Simulation summary

With r2SCAN+rVV10, we obtain for the (100) facet of Ni2AuIn2 intermetallic (space group P4/mbm) (film 13.7 angstroms in thickness) a D(E) averaged from about 0.2 eV below to about 0.2 eV above E_F of 0.529 states/eV per atom.
With GGA-PBEsol, we obtain for Ir substituting for Si in α-quartz SiO2 (space group P3221) (1 in 9) a substitution energy E_sub of 9.98 eV.
With r²SCAN, we obtain for the neutral Sn vacancy (site 2 of 2) in MoPd12Sn3 intermetallic (space group P4/mmm) (32 atoms/cell) an average outward displacement of the defect's nearest neighbors of -0.025 angstrom and a maximum atomic displacement in the host lattice of 0.142 angstrom.
Calculations on Pb substituting for Cu in Pt7Cu (space group Fm-3m) (1 in 4) with GGA-PBEsol yield a D(E) averaged from about 0.4 eV below to about 0.4 eV above E_F of 1.102 states/eV per atom.
Calculations on a Mo atom occupying an In lattice site in CuAu-ordered copper indium sulfide (1 out of 8) with GW (G0W0@HSE06) (remark: doubtful) yield a computed width of the largest electronic gap close to E_F of 0.571 eV and a computed HOMO-LUMO gap of 0.571 eV. As measured, undoped CuInS2 (tetragonal, I-42d) has a band gap of 1.5 eV (direct).
Calculations on a Cd atom occupying an Al lattice site in FeGa4Al intermetallic (space group I4/mcm) (1 out of 4) with HSE (remark: doubtful) yield a substitution energy E_sub of 0.66 eV.
With SevenNet-l3i5 (machine-learned potential), we obtain for V8Ga4B3C (space group R3m) a C44 of 55.68 GPa, a highest zone-center phonon frequency of the computed cell of 681.2 cm^-1, a mixing enthalpy with respect to R3m V2GaC and R3m V2GaB of -1.407 meV/atom, a Poisson's ratio ν_H in the Hill approximation of 0.357, a polycrystalline longitudinal elastic wave velocity v_l of 5.646 km s⁻¹ and a transverse sound velocity v_t of the polycrystalline aggregate of 2.659 km s⁻¹.
Calculations on hexagonal WC (space group P-6m2) with rev-vdW-DF2 yield a D(E) averaged from about 0.4 eV below to about 0.4 eV above E_F of 0.158 states/eV per atom.
With optB86b-vdW, we obtain for the neutral Ga vacancy in Ag2GaGeTe4 (space group I-4) (32 atoms/cell) a D(E) averaged from about 0.4 eV below to about 0.4 eV above E_F of 0.278 states/eV per atom.
Calculations on Co substituting for Ta in LaTaO4 (space group Cmc21) (1 in 4) with GGA-PBEsol yield a computed HOMO-LUMO gap of 0.230 eV.
With rev-vdW-DF2, we obtain for an I atom occupying a Te lattice site in W2Mo2S7Te (space group Pm) (1 out of 4) (remark: doubtful: it includes the strain energy of another functional's geometry) a substitution energy E_sub of 0.82 eV.
With HSE, we obtain for CoPtPdNi (space group I-4m2) a total magnetic moment per atom of 1.02 μ_B/atom.
Calculations on cobalt titanium selenide (CoTi2Se4) (space group C2/m) with r²SCAN yield a D(E) averaged from about 0.2 eV below to about 0.2 eV above E_F of 0.474 states/eV per atom, a spin polarisation near the Fermi level of -64.18 % and a highest spin moment of any atom of 1.928 μ_B.
Calculations on the (010) facet of Al2BAs3 (space group Imm2) (film 11.4 angstroms in thickness) with DFT-LDA yield a computed bandgap of 0.59 eV.
Calculations on a neutral Pt-on-Se antisite (next to 1 Pt and 2 Ti) in TiPtS2Se2 (space group Pm) (24-atom cell, from the pure elements) with rev-vdW-DF2 (remark: doubtful: it includes the strain energy of another functional's geometry) yield a formation energy E_f of 1.50 eV.
Calculations on the (11-20) facet of cesium rubidium oxide (CsRbO) (space group R3m) (film 8.2 angstroms in thickness) with SevenNet-l3i5 (machine-learned potential) yield a γ_surf of 0.22 J/m2.
With DFT-LDA, we obtain for Sb substituting for Sn (site 1 of 2) in SnGe (space group P-4m2) (1 in 16) a D(E) averaged from about 0.4 eV below to about 0.4 eV above E_F of 0.151 states/eV per atom.
With optB86b-vdW, we obtain for a 2D form of Hf2PSe2 (space group R-3m) (1 layer thick) (remark: doubtful: it includes the strain energy of another functional's geometry) a ΔE_f of -1.29 eV per atom.
With HSE06+D3, we obtain for a 2D form of RhSeI (space group P21/m) (2-layer slab) an ionization energy of 5.73 eV.
Calculations on Mg2Zn8Se8TeS (space group C2) with PET-OMAD-S (machine-learned potential) yield a Voigt–Reuss–Hill shear modulus of 23.46 GPa, an E_VRH of 62.01 GPa, a highest zone-center phonon frequency of the computed cell of 329.6 cm^-1, a mixing enthalpy with respect to Imm2 MgZn4Se4Te and Imm2 MgZn4Se4S of 0.679 meV/atom, a Poisson's ratio ν_H in the Hill approximation of 0.322 and a polycrystalline longitudinal elastic wave velocity v_l of 4.284 km s⁻¹.
With r²SCAN, we obtain for the (001) surface of BaAu2VSe4 (space group I222) (8.3 Å film) an ionization energy of 5.30 eV.
With r²SCAN, we obtain for titanium zinc germanide (Ti4ZnGe7) (space group I-4m2) a unit-cell parameter a of 3.656 angstrom and a unit-cell parameter c of 28.51 angstrom.
With PBEsol+D3(BJ)-ATM, we obtain for the (010) facet of potassium sodium phosphide (KNa2P) (space group Pmmn) (film 6.4 angstroms in thickness) an ionization energy of 2.66 eV.
Calculations on a sheet of In2TeSe (space group P-3m1) (1 layer) with r2SCAN+D3(BJ) yield a computed bandgap of 1.58 eV.
Calculations on YMnVSi2 (space group I-4m2) with PBEsol+DMFT yield a largest long-lived d-shell local moment in the paramagnetic state of 1.890 μ_B and a largest instantaneous d-shell moment m_inst of 2.640 μ_B.
With GGA-PBEsol, we obtain for Co4PdAl5 intermetallic (space group P4/mmm) a D(E) averaged from about 0.2 eV below to about 0.2 eV above E_F of 0.366 states/eV per atom.
Calculations on ZrZnInAl intermetallic (space group Pmmm) with GGA-PBEsol yield a D(E) averaged from about 0.4 eV below to about 0.4 eV above E_F of 0.278 states/eV per atom.
Calculations on a slab model of the (110) surface of RuPdGa2 intermetallic (film thickness ~9 Å) with rev-vdW-DF2 yield a D(E) averaged from about 0.2 eV below to about 0.2 eV above E_F of 0.487 states/eV per atom.
With HSEsol, we obtain for the (001) surface of Ca4Sn2N (space group I41/amd) (7.2 Å film) (remark: doubtful: it includes the strain energy of another functional's geometry) a γ_surf of 0.69 J/m2.
Calculations on neutral antisite Si on the Ge sublattice in HfGe2SiO8 (space group C2/m) (24 atoms/cell) with HSE yield a computed width of the largest electronic gap close to E_F of 4.356 eV and a computed HOMO-LUMO gap of 4.356 eV.
With HSE, we obtain for HfPt6Ga intermetallic (space group P4/mmm) a volume per atom of 15.4 A^3/atom.
Calculations on Ag2In3Sn3 intermetallic (space group C222) with HSE yield a ΔE_f of 0.09 eV per atom.